| Compound | System | Method | Remark | Result |
|---|---|---|---|---|
| bare Cu(111) surface | ordered monolayer of the amine C8H19N (R-NH2 → RNH2*, R = octyl), 3.64 molecules per nm², 1 per cell | rev-vdW-DF2 | - | number of gauche defects in the chains 0 per cell; mean number of surface anchoring bonds 1 per molecule; d(N_mol–Cu_surf) 2.18 Å |
| adsorbate-free monoclinic HfO$_{2}$($\bar{1}$11) surface | ordered monolayer of the alcohol C18H38O (R-OH → RO* + H*, R = octadecyl, H* on a surface anion), 4.58 molecules per nm², 2 per cell | rev-vdW-DF2 | protons moved, so the layer isn't quite the equation's product | number of gauche defects in the chains 0 per cell; mean number of surface anchoring bonds 1 per molecule; bond length ⟨r(O_mol–Hf_surf)⟩ 2.18 Å |